DFT results

RPBE//rev-vdW-DF2 run on CH3C(O)NCH2(a) → CH3C(O)NCH(a) + H(a) on the Ru(0001) facet finished: activation barrier from the adsorbed reactant = 0.55 eV, energy of the transition state relative to the gas-phase reactant = -0.99 eV
r2SCAN+rVV10//rev-vdW-DF2 run on the reaction Ru(acac)* → Ru(CH3C(O)CC(CH3)O)* + H* on Al-terminated RuAl(100), acac: acetylacetonate (remark: the same calculation in rev-vdW-DF2 missed its lab check; the barrier may be too low, as DFT didn't follow the whole path) finished: activation barrier from the adsorbed reactant = 1.39 eV
r2SCAN+rVV10//rev-vdW-DF2 run on the reaction SiH2OH* → SiHOH* + H* on Mo(111) (remark: the same calculation in rev-vdW-DF2 missed its lab check) finished: activation barrier from the adsorbed reactant = 0.23 eV
RPBE//rev-vdW-DF2 run on the reaction AlHCl* → AlH* + Cl* on Al/Ni-terminated NiAl(110) (remark: the saddle has no imaginary mode on a rigid slab) finished: activation barrier from the adsorbed reactant = 0.88 eV
optB88-vdW//rev-vdW-DF2 run on reaction Co(tmeda)* → Co(CH3N(CH3)CH2CHN(CH3)CH3)* + H* on Al/Co-terminated CoAl(110), tmeda: tetramethylethylenediamine (remark: the same calculation in rev-vdW-DF2 missed its lab check; the barrier may be too low, as DFT didn't follow the whole path) finished: activation barrier from the adsorbed reactant = 1.09 eV
optB88-vdW//rev-vdW-DF2 run on HCl* → Cl* + H* on Cl-precovered Rh(111) (7.0 Cl atoms/nm²), 1.01 nm² cell (remark: the same calculation in rev-vdW-DF2 missed its lab check on clean surfaces' barriers) finished: activation barrier from the adsorbed reactant = 0.44 eV, reverse activation barrier from the separately adsorbed products = 0.67 eV
r2SCAN+rVV10//rev-vdW-DF2 run on the reaction CH2CNHCH* → CH2CNHC* + H* on Co(0001) (remark: the same calculation in rev-vdW-DF2 missed its lab check) finished: activation barrier from the adsorbed reactant = 0.81 eV
optB88-vdW//rev-vdW-DF2 run on reaction Ir(CH2CHCCH2)(Cp)* → Ir(Cp)* + CH2CHCCH2* on Ir(211) (remark: the same calculation in rev-vdW-DF2 missed its lab check) finished: activation barrier from the adsorbed reactant = 0.31 eV